At the r2SCAN level, Nb3Fe8Ir (R3m) shows a plasma frequency ω_p of 2.28 eV, a root mean square (RMS) electron velocity on the Fermi surface of 1.69 ×10⁵ m/s, a figure of merit ρ_0λ of 17.8 ×10⁻¹⁶ Ω m², a lowest plasma frequency ω_p of 2.13 eV, a highest plasma frequency ω_p in any direction of 2.35 eV and a ρ_0λ along the best axis of 16.7 ×10⁻¹⁶ Ω m².
At the r2SCAN level, PdAu5In2 (Pbam) shows a principal EFG component V_zz at the Pd site of -5.16 ×10²¹ V/m², an EFG asymmetry (Pd) of 0.13, a magnitude of C_Q(Pd) of 82.3 MHz, a maximum palladium nuclear quadrupole resonance (NQR) frequency of 24.6 MHz, a principal EFG component V_zz at the In site of 1.25 ×10²¹ V/m² and an EFG asymmetry (In) of 0.08.
According to r2SCAN, RaCeN2 (P63/mmc) has a volume of 19 A^3/atom.
At the r2SCAN level, Au2CuGa (P4/mmm) shows an unscreened Drude ħω_p of 8.16 eV, a smallest eigenvalue of the unscreened plasma frequency tensor of 7.97 eV, a first (lowest) plasmon energy of 12.13 eV, a −ε_1/ε_2 at 633 nm of 1.0, a solar absorptance of an opaque sample of 25 % and a luminous transmittance of a 10 nm thick film of 31 %.